DFT results

compound, case, functional, remark, result
reactant complex of the gas-phase abstraction Cu(iPr-amd) + OH → Cu(CH3CH(CH3)NC(CH3)NC(CH3)CH3) + H2O, "doublet; iPr-amd: N,N'-diisopropylacetamidinate", PBE0-D3(BJ)//ωB97X-D3(BJ), not checked against measurements, H − H(separated reactants) at 298 K -292.1 kJ/mol
the gas-phase dissociative electron attachment e⁻ + BEtCl → BCl + C2H5⁻, -, PBE0-D3(BJ)//ωB97X-D3(BJ), not checked against measurements, thermochemical onset at 0 K 3.25 eV
CH₃O on Mo(110) with 2.7 preadsorbed CH₂CHCH₂ per nm², slab cell with a surface area of 1.12 nm², optB88-vdW//rev-vdW-DF2, the same calculation in rev-vdW-DF2 missed its lab check on clean surfaces, "formation energy w.r.t. CH₄(g) + H₂O(g) + H₂(g) -0.48 eV; E_ads − E_ads(clean surface), positive if weaker 0.16 eV"
the reaction NO* → N* + O* on Mo/N-terminated β-Mo2N(001), -, harmonic transition-state theory on RPBE//rev-vdW-DF2, -, "log10 of the forward rate coefficient in s⁻¹ at 200 °C 10.0; log10 of the forward rate coefficient in s⁻¹ at 300 °C 10.5; log10 of the forward rate coefficient in s⁻¹ at 400 °C 11.0; log10 of the reverse rate coefficient in s⁻¹ per surface site at 300 °C, for unit coverages of the reacting species -5.5"